DFT results

When Im-3m Ta(110) on R-3m CuInO2(01-12) is calculated with r²SCAN+rVV10 with HSE06 band edges (remark: this method failed a lab check: a barrier's change between two metals on one substrate), the electron injection barrier is 0.15 eV and the hole injection barrier is 1.53 eV.
When P6$_3$/mmc MoS$_2$(0001) with a P6$_3$/mmc Mg(0001) overlayer is calculated with r²SCAN+rVV10, the minimum atom–atom distance between film and substrate is 2.63 Å and the interface dipole barrier is -0.89 eV.
When I4/mmm Sr4As2O(101) on P63/mmc LaSeF(0001) is calculated with r²SCAN+rVV10 with HSE06 band edges, the valence band offset (Sr$_4$As$_2$O relative to LaSeF) is 1.68 eV and the conduction band offset (Sr$_4$As$_2$O relative to LaSeF) is 0.98 eV.
We ran r²SCAN+rVV10 on Pm-3m HoHg(100) with an I4/mmm NbPd$_3$(001) overlayer and found that its ideal work of separation is 3.66 J m-2, its minimum atom–atom distance between film and substrate is 2.56 Å and its contact potential difference Φ(NbPd$_3$) − Φ(HoHg) is 0.98 eV.